Calculated properties

| Formula | Space group | Theory | Remark | Highest optical phonon frequency at Γ [cm^-1] |
|---|---|---|---|---|
| AgBi$_{3}$O$_{4}$Br$_{2}$ | Amm2 | PBEsol | without LO-TO splitting | 543 |
| Ti$_{4}$Al$_{3}$ | P6$_{3}$/m | PET-MAD-S 1.6 (machine-learned potential) | without LO-TO splitting | 342 |
| AuCu$_{2}$Zn | I$\bar{4}$m2 | MACE-MPA-0 (machine-learned potential) | without LO-TO splitting | 186 |
| KTlAu$_{2}$Te$_{2}$ | P$\bar{3}$m1 | PET-MAD-S 1.6 (machine-learned potential) | without LO-TO splitting | 122 |
| TaMo$_{6}$ | R$\bar{3}$m | PET-MAD-S 1.6 (machine-learned potential) | without LO-TO splitting | 201 |
| PtPdCu$_{2}$ | Fm$\bar{3}$m | PET-OMat-S (machine-learned potential) | without LO-TO splitting | 206 |
| SrRu2GeAs | I4mm | PET-OMAD-S (machine-learned potential) | without LO-TO splitting | 281 |
| Co$_{2}$Pt$_{3}$Cu | P4/mmm | PBEsol | without LO-TO splitting | 267 |
| CaMg$_{3}$Zn | P2$_{1}$/m | PBEsol | without LO-TO splitting | 263 |
| Ag$_{2}$Cu$_{7}$ | P$\bar{3}$1m | EAM (force field) | without LO-TO splitting | 217 |
| Ba$_{3}$Sr$_{2}$Pt | Immm | PBEsol | without LO-TO splitting | 106 |
| ScZrZn$_{2}$ | Fm$\bar{3}$m | PBEsol | without LO-TO splitting | 233 |
| Zr$_{3}$CP | Cmcm | PET-MAD-S 1.6 (machine-learned potential) | without LO-TO splitting | 604 |
| SrCa$_{3}$Rh | P$\bar{1}$ | PBEsol | without LO-TO splitting | 226 |
| ScV$_{4}$Ru$_{5}$ | P4/mmm | PBEsol | without LO-TO splitting | 308 |
| AgCu$_{6}$ | Immm | PBEsol | without LO-TO splitting | 247 |
| ZrRhZnIn | F$\bar{4}$3m | SevenNet-l3i5 (machine-learned potential) | without LO-TO splitting | 147 |
| ZnHfN2 | I-42d | MACE-MPA-0 (machine-learned potential) | without LO-TO splitting | 652 |
| Cd$_{2}$HgSeTe$_{2}$ | Cm | PET-OMAD-S (machine-learned potential) | without LO-TO splitting | 175 |
| K2Na2ThO4 | C2/m | MACE-MPA-0 (machine-learned potential) | without LO-TO splitting | 497 |
| LiRuO$_{3}$ | R$\bar{3}$c | PBEsol | without LO-TO splitting | 695 |
| TaNb$_{4}$CN$_{4}$ | I4mm | SevenNet-l3i5 (machine-learned potential) | without LO-TO splitting | 593 |
| MgMnAu$_{2}$ | Fm$\bar{3}$m | PBEsol | without LO-TO splitting | 258 |
| Nb7Mo | I4/mmm | MACE-MPA-0 (machine-learned potential) | without LO-TO splitting | 223 |
| Ti$_{5}$Te | Cmmm | PBEsol | without LO-TO splitting | 271 |
| AgAl8 | I4/mmm | EAM (force field) | without LO-TO splitting | 258 |
| ordered YGa$_{0.2}$Al$_{0.8}$ | P4/mmm | MACE-MPA-0 (machine-learned potential) | without LO-TO splitting | 230 |
| ZrNbTe$_{4}$ | C2/m | rVV10 | without LO-TO splitting | 217 |
| Sc2Se2Te | Immm | PBEsol | without LO-TO splitting | 253 |
| MoRu$_{4}$Co | P$\bar{6}$m2 | PET-OMat-S (machine-learned potential) | without LO-TO splitting | 253 |
| Mn$_{2}$Fe$_{2}$Co | Fmmm | PBEsol | without LO-TO splitting | 316 |
| ordered In$_{0.25}$Ga$_{0.75}$Se | P2/m | rVV10 | without LO-TO splitting | 273 |